compound & symmetry & case & theory & remark & result \\
\hline
amorphous Si$_3$N$_4$, surface groups: 4.3 NH$_2$/nm² + 4.3 NH/nm² & - & HfCl4 adsorbed on a full inhibitor layer of trichloro(propyl)silane (bound by Si(nPr)Cl3 + H* → SiC3H7Cl2* + HCl; 2.6 per nm²), less one molecule per cell,, 1.16 nm² cell & rev-vdW-DF2//r2SCAN+rVV10 & not checked against measurements; one patch of a glass that a learned potential made; the slab has a lower form & molecular ΔE$_{ads}$ (negative for binding) -0.43 eV \\
zinc-blende GaSb & F-43m & interstitial Cl & r2SCAN+rVV10 & - & Q$_{Bader}$(Cl), q = +1 -0.66 e; Q$_{Bader}$(Cl), q = -1 -0.80 e \\
4H-silicon carbide & - & P$_\text{Si}$-C$_\text{i}$ pair, 4H polytype, charge -1, on the Si site with 4 C at 1.89 to 1.90 Å & r²SCAN & such values missed their lab check & initial-state C 1s core-level binding energy shift relative to the pristine crystal for an atom 3.2 Å from the defect center (higher value of 2 inequivalent site types at that distance) -0.72 eV; initial-state ΔBE(C 1s) vs. defect-free crystal (single atom at r = 4.4 Å from defect center) -0.75 eV; initial-state ΔBE(C 1s) vs. defect-free crystal (single atom at r = 4.5 Å from defect center) -0.71 eV \\
gaseous SbCl2(SH)⁺ & - & doublet, cation of: dichloro(sulfanyl)antimony & ωB97X-D3(BJ) & - & zero-point energy 0.324 eV; lowest harmonic vibrational frequency 116 cm^-1; harmonic wavenumber of the highest-frequency mode 2703 cm^-1 \\
a-InGaZnO$_4$ (low density, 4.75 g/cc) & - & O atom (bonded to 1 In, 1 Ga and 1 Zn; 3.67 Å from the defect) at interstitial H (charge -1; as H on metal; nearest metals Ga at 1.5 Å, Ga at 3.6 Å, Ga at 3.6 Å and Zn at 3.9 Å) & r²SCAN & such values missed their lab check; a learned potential made the glass; usually not the lowest form at this charge & C_Q(¹⁷O) 3.51 MHz; electric field gradient asymmetry parameter 0.86 \\
RuO$_4$/a-Al$_2$O$_3$ (7.2 F nm⁻²) & - & coverage 0.90 per nm², intact & r2SCAN+rVV10 & one small patch, and a learned potential made the glass; the surface is metastable, as it has a lower form & surface preparation energy (distortion to the adsorption geometry) 0.29 eV; deformation energy of the adsorbate 0.06 eV; interaction energy of the deformed adsorbate and surface -1.29 eV; non-local dispersion part of the adsorption energy -0.25 eV; ΔE$_{ZPE}$ on adsorption 0.03 eV; maximum adsorbate vibrational wavenumber (harmonic approximation) 1007 cm^-1 \\
amorphous 1:1:2 indium-gallium-zinc oxide & - & In atom (with a share of the trapped electrons; neighbours O at 2.15, 2.16 and 2.24 Å; nearest metal In at 2.87 Å; 3.95 Å from the defect) at interstitial H (charge -1; as a hydroxyl; nearest metals Zn at 2.5 Å, Zn at 2.6 Å, Ga at 2.9 Å, In at 3.4 Å and Ga at 3.5 Å) & r2SCAN ΔSCF & not checked against measurements; a learned potential made the glass; metals trap two of the electrons, and in HSE06 such forms are almost never as stable as charge +1; without the cell's charged background, about 0.2 eV higher per unit of positive charge & In 3d core-level shift (CLS) from the mean In binding energy in the pristine film -0.29 eV \\
an N vacancy near the interface of SiO2 on Si3N4 & - & 6.2 Å into the amorphous Si3N4 from interface 2, at a site bonded to 3 Si & HSE & one site in one model; shallow levels aren't counted; a nearby site is lower; a lower state of another sort isn't counted; includes a wider rearrangement of the stack & stable charge state at the a-Si$_3$N$_4$ VBM 3 e; stable charge state at the CBM of amorphous Si$_3$N$_4$ -3 e \\
polar orthorhombic HfO$_2$ (space group 29) with cation-site Mg at 3.12% and compensating O vacancies on 1.56% of the O sublattice & - & (001) film at -1% biaxial strain, one quasi-random Hf31MgO63 cell, single domain, axis 1 the long one and 3 along the polarization as counted from fluorite & r2SCAN+rVV10 & - & clamped-ion term e33^(0) 0.60 C m⁻²; relaxed-ion minus clamped-ion piezoelectric constant e33 -1.55 C m⁻²; C33 at fixed internal atomic coordinates 457 GPa \\
an intermediate of the gas-phase ligand exchange Ru(C2H5)Cp(CO)2 + AlCl3 → Ru(C2H5)Cl(CO)2 + AlCpCl2 & - & singlet, with both the old and the new bonds & ωB97X-D3(BJ) & - & entropy with respect to the infinitely separated reactants (298 K, 1 bar) -180.4 J/(mol K); Ru–Cl distance for the extra bond between the two reactants 2.52 Å; Mayer bond order for the additional inter-reactant Ru-Cl bond 0.42; Hirshfeld charge of the first reactant fragment 0.09 e \\
amorphous In-Ga oxide (In:Ga = 1:2) & - & Ga atom (bonded to 4 O; 3.76 Å from the defect) at an O vacancy (charge +2; the missing O was bonded to 1 In and 2 Ga; nearest metals In at 1.9 Å, Ga at 2.0 Å, Ga at 2.1 Å, In at 3.3 Å and In at 3.4 Å) & HSE06 on r2SCAN geometries & such values missed their lab check; a learned potential made the glass; includes a lasting rearrangement of the glass & NQCC C_Q for Ga-71 -20.8 MHz \\
short-circuited TiN(111)/Hf$_{0.5}$Zr$_{0.5}$O$_2$(001)/TiN(111) capacitor with a polar Pca2_1 film and Ti-terminated electrodes & - & 8 cation planes thick, ordered alloy, rock-salt TiN strained to fit the film, abrupt single-domain model, polarization counted from cubic fluorite, with 1/2 F added for each outermost cation at its top interface, polarized toward the top interface & r2SCAN+rVV10 & not checked against measurements; the reference film became distorted at an interface; includes any change in the interface's reconstruction & energy change from the stoichiometric interface (relative to F2 at 0 K, uncorrected) -5.07 eV per F added \\
the aqueous cleavage of the In-O bond of [In(OH)3-OSi(OH)3]⁻ (a cluster model of a silicate of In) by F⁻ & - & 3 further explicit waters, etchant at 1 mol/L, an alternative to the lowest path found, a path on which the metal first binds the new group & ωB97M-V/C-PCM//B3LYP-D4 & this method missed its lab check; continuum solvation is poor at so high a charge; the metal has fewer neighbors than in many solids, so may react far more easily than its film; the metal may hold too few waters; ωB97M-V's barriers on metals are below measured ones; forms with a further bridge, which can be much lower, were left out & free energy of activation ΔG$_{act}$ (25 °C, max. rise from reactants or any prior minimum) 31.4 kJ/mol \\
TiSi$_2$ (titanium disilicide) & Fddd, no. 70 & stoichiometric crystal, with a the shortest axis and c the longest & PBEsol + transition-state theory with r2SCAN vibrations & the same calculation in r2SCAN missed its lab check on diffusion in compounds; leaves out a mechanism that could be faster; a lower path may exist & Arrhenius activation energy of the b-axis net-transport diffusion coefficient (not the tracer one) of Ti at 300 °C 5.15 eV; log10 of the mass-transport (non-tracer) diffusion coefficient of Ti along the b axis in cm²/s at 100 °C -67.8; log10 of the mass-transport (non-tracer) diffusion coefficient of Ti along the b axis in cm²/s at 300 °C -43.6; log10 of the mass-transport (non-tracer) diffusion coefficient of Ti along the b axis in cm²/s at 400 °C -36.8 \\
(213) twin boundary in θ-CuAl2 & - & - & GGA-PBEsol & not checked against measurements; may depend on the cell's size & interfacial work of separation 2.42 J m-2 \\
interstitial O in amorphous Ga-Zn oxide (Ga:Zn = 1:2) & - & at a site where it rests at charge 0 as a peroxide ion, with O bonded to Ga at 1.89 Å, Zn at 1.98 Å, and O bonded to Zn at 1.96 Å, Zn at 1.98 Å, Fermi level at the conduction band minimum, against ½O2 & HISS & a learned potential made the glass; not checked against measurements, and a related check on crystals missed; a single hole may be bound too weakly; one site in one model & E$_{form}$, charge state -1 -0.90 eV \\
Ta_4/WC(0001)-W (clean surface, W-terminated) & - & unreacted with the surface & GGA-PBEsol & the same calculation in r2SCAN+rVV10 missed its lab check & energy of the heaped or upright form less the flat-lying form 1.10 eV \\
wurtzite aluminum nitride & P6$_3$mc, no. 186 & H$_\text{N}$, neutral, H relaxed off the site, like an interstitial beside a vacancy & GGA-PBEsol & - & hydrogen–aluminum separation (2 closest Al atoms neighbouring H or its initial position) 1.66 Å; H–Al stretching force constant for the 2 nearest Al atoms among the neighbors of H and of its initial site 6.1 eV/Å²; hydrogen–aluminum separation (3rd closest Al atom neighbouring H or its initial position) 2.08 Å; longitudinal spring constant between hydrogen and its 3rd nearest aluminum atom among the neighbors of its relaxed and initial positions -0.9 eV/Å²; hydrogen–nitrogen separation (2 closest N atoms neighbouring H or its initial position) 2.30 Å; H–N stretching force constant for the 2 nearest N atoms among the neighbors of H and of its initial site 3.1 eV/Å² \\
single Mo adatom on W(110) with Sb in a quarter of its top layer & - & - & RPBE & not checked against measurements; the adatom is metastable, as it's lower once it enters or rearranges the surface; it may sink or react before it hops; the added element's arrangement is assumed & activation energy for adatom hopping along the easiest direction 0.908 eV \\
Ge-doped InP (F-43m, 3.1×10²⁰ cm⁻³, 1.56% of In sites substituted) & - & periodic array of neutral dopants, at the undoped r2SCAN+rVV10 lattice, no spin-orbit coupling & r²SCAN & not checked against measurements; its carriers are neither clearly free nor bound; the conduction band edge is ill-defined & shift of the lowest split CBM level upon doping -0.143 eV; lowest-sublevel spectral weight of the split conduction band minimum (CBM) 77 %; shift of the second-lowest split CBM level upon doping 0.323 eV; unfolding weight of the second CBM sublevel in order of increasing energy 22 % \\
monoclinic hafnium oxide & P2$_1$/c, no. 14 & Ta$_\text{i}$, net spin 0 μB at charge +5 and 1 μB at charge +4 & HISS & the same atoms are lower as another defect; an unsure charge correction; such values missed their lab check & luminescence band width at 0 K for capture of an electron by the defect with charge +5 0.53 eV \\
B/Al$_3$Ta(110) (Al-terminated surface) & - & 1.4 B atoms/nm², most stable site & r2SCAN+rVV10 on rescaled rev-vdW-DF2 geometries & the same calculation in rev-vdW-DF2 missed its lab check on pure metals & reaction energy ΔE of BH$_3$(g) → B(ads) + 3/2 H$_2$(g) (ΔE < 0 exothermic) 0.72 eV \\
gaseous methoxytrimethylsilane (SiMe3(OMe)) & - & Si atom (bonded to O and 3 C), isolated molecule & r2SCAN+rVV10 & - & internuclear distance of the silicon-oxygen bond 1.65 Å; minimum Si–C bond length 1.86 Å; distance from Si to its farthest bonded C neighbor 1.87 Å \\
single gas-phase pair of neutral Ge and Os atoms & - & lowest electronic state found & scalar-relativistic r2SCAN & - & energy gap between the two lowest electronic configurations found at 1.4 Å 0.09 eV; energy gap between the two lowest electronic configurations found at 1.5 Å 0.92 eV; energy gap between the two lowest electronic configurations found at 1.6 Å 0.30 eV; energy gap between the two lowest electronic configurations found at 1.8 Å 0.07 eV; energy gap between the two lowest electronic configurations found at 2 Å 0.14 eV \\
dissociation step *CH$_3$NC(CH$_3$)(O)NCH$_3$ → *CH$_3$NC(CH$_3$)O + *CH$_3$N on the (0001) facet of Ru & - & - & rev-vdW-DF2 & not checked against measurements & reaction energy at infinite separation of the adsorbed species -1.57 eV \\
cubic diamond (carbon) & - & W$_\text{C}$ & r²SCAN & - & shortest W–C bond length, q = +2 1.82 Å; off-center distance of the W dopant, charge state +2 0.53 Å; shortest W–C bond length, q = +1 1.85 Å; off-center distance of the W dopant, charge state +1 0.08 Å; shortest W–C bond length, q = 0 1.86 Å; off-center distance of the W dopant, charge state 0 0.02 Å \\
wurtzite Al$_{0.67}$Sc$_{0.33}$N with 8.33% Zn and 8.33% Si on the cation sublattice & - & stress-free, one quasi-random Al24Sc16Si4Zn4N48 cell & r2SCAN+rVV10 & not checked against measurements & unit-cell parameter a 3.255 Å; c lattice parameter 5.019 Å \\
formation of cyclo[CH(SiCl)CHCHCHCH]* and Cl* from cyclo[CH(SiCl$_2$)CHCHCHCH]* on the CoSi$_2$(110) facet with Co/Si termination & - & - & r2SCAN+rVV10//rev-vdW-DF2 & not checked against measurements & reaction energy at infinite separation of the adsorbed species 0.13 eV \\
the aqueous cleavage of the Si-Ge bond of SiH2(OH)-Ge(GeH3)3 (a cluster model of SiGe) by OH⁻ & - & 3 further explicit waters, etchant at 1 mol/L, associative path & LC-ωPBE-D3(BJ)/SMD//B3LYP-D4 & this method missed its lab check; the change with temperature is unreliable; ωB97M-V's barriers for Ge and SiGe are far above those from measured etch rates & log10 of the Eyring rate constant per bond (s⁻¹) at 80 °C and 1 M etchant 4.0 \\
gas-phase reaction CHF3 → CHF2 + F & - & - & ωB97M(2)//PBE0-D3(BJ) & not checked against measurements & reaction enthalpy at 298 K 527.6 kJ/mol \\
antipolar Pbca polymorph of Hf$_{0.5}$Zr$_{0.5}$O$_2$ co-substituted with lanthanum (6.25% of metal sites) and silicon (3.12% of metal sites) and compensated by oxygen vacancies (1.56% of oxygen sites) & - & stress-free, one quasi-random Zr15Hf14La2SiO63 cell & GGA-PBEsol & not checked against measurements & total energy relative to the ferroelectric orthorhombic phase (Pca21) -0.2 meV per formula unit \\
substitutional Ti on the Al site at the Σ3 (112)[1$\bar{1}$0] symmetric tilt grain boundary of CsCl-type NiAl & - & one solute atom per 0.80 nm² & RPBE & not checked against measurements & solute segregation energy to the energetically preferred site from a substitutional site in bulk NiAl (negative if bound) -0.05 eV \\